| Compound | Space group | Case | Functional | Result |
|---|---|---|---|---|
| TaWS4 | P-6m2 | - | r²SCAN | D(E) averaged from about 0.4 eV below to about 0.4 eV above E_F 0.320 states/eV per atom |
| KNi2Se2 | I4/mmm | - | r²SCAN | D(E) averaged from about 0.4 eV below to about 0.4 eV above E_F 1.082 states/eV per atom |
| antifluorite sodium selenide(110) surface | - | 4.8 Å film | HSE06@PBE | calculated lowest direct band-gap energy E_dir 2.973 eV |
| TiGeSi | - | (010)-oriented film, about 8 Å thick (on the ordered crystal's own axes), with Sn for the outermost Ge | LDA | avg. NN distance r_NN 2.544 Å; thickness t measured between outermost atomic centres 8.026 Å; distance from a substituted site to the nearest host atom in the film 2.668 Å |